Calculated properties

Calculations on KAuZrS3 [P21/m] with r²SCAN yield an average Bader volume of K of 21.2 Å3, an average Bader volume of Au of 21.9 Å3, an average Bader volume of Zr of 12.5 Å3 and an average Bader volume of S of 29.2 Å3.

With r²SCAN+U, we obtain for BFeO4Pb [Pnma, orthorhombic] a magnitude of m_s(Fe) with SOC of 3.95 Bohr magnetons.

With r²SCAN+U+rVV10, we obtain for Rb2NiBr6 [Fm-3m] a reflectance (λ = 450 nm) of 16 %, a reflectance (λ = 550 nm) of 14 %, a reflectance (λ = 633 nm) of 6 % and a reflectance (λ = 650 nm) of 6 %.

With r²SCAN with spin–orbit coupling, we obtain for La2(C3H2O6)3·6H2O [R32, rhombohedral] a valence-band spin splitting of 10 meV and a magnitude of the conduction-band spin splitting of 0.00 meV.

With r²SCAN, we obtain for CaMg14Ti intermetallic [P-6m2, hexagonal] a shear modulus G of 15.6 GPa, an E-modulus of 41.2 GPa, a Poisson's ratio σ of 0.32, a crystal density of 1.91 g/cm3, a bulk modulus B of 38.7 GPa and an A^U of 2.1.

With r²SCAN, we obtain for Y3Co2Si4 (yttrium cobalt silicide) [C2/m, monoclinic] an electronic density of states at the Fermi level N(E_F) of 0.45 per eV per atom.

Calculations on Rb3K3SrI8 [R-3m] with r²SCAN+rVV10 shifted to the HSE06 gap yield a zero-frequency electronic refractive index of 1.71, an ion-clamped dielectric constant of 2.92, a RI at 589 nm of 1.75, a zero-frequency electronic birefringence Δn(0) of 0.002, a birefringence (λ = 589 nm) of 0.003 and an Abbe value of 27.

Calculations on TiNbMnFe intermetallic [P4mm, tetragonal] with r²SCAN yield a magnitude of the Nb quadrupole coupling constant of 6.40 MHz, a highest ν_NQR(Nb) of 1.07 MHz, a principal EFG component V_zz at the Mn site of 0.79 ×10²¹ V/m², an EFG asymmetry parameter η at the Mn site of 0.00, a magnitude of the Mn quadrupole coupling constant of 6.28 MHz and a highest ν_NQR(Mn) of 1.88 MHz.